h-boron nitride, Mg–vacancy complex (Mg_B–V_N), at the measured lattice, charge -1, spin 1/2, about Cs symmetry, nucleus: B with 2 N at 1.46 to 1.55 Å, with the most spin, mean of 2 alike / DFT-HSE06 (remark: in a test radical the isotropic part was over 25% off the all-electron value) / principal ¹¹B hyperfine coupling constant of smallest magnitude 0.55 MHz / principal ¹¹B hyperfine coupling constant with the second-largest absolute value -1.28 MHz / largest-magnitude principal value of the ¹¹B hyperfine tensor 49.9 MHz / core spin-polarisation contribution to the ¹¹B Fermi contact term -22.1 MHz